Calculated properties

| Crystal | Symmetry | System | Theory | FWHM of the defect emission band at 300 K [eV] | Huang-Rhys factor of the defect |
|---|---|---|---|---|---|
| w-AlN | - | Zn(Al) | r2SCAN | 0.51 | 6.7 |
| Zr2ON2 | C2/m | Si(N) | r2SCAN | 0.38 | 6.0 |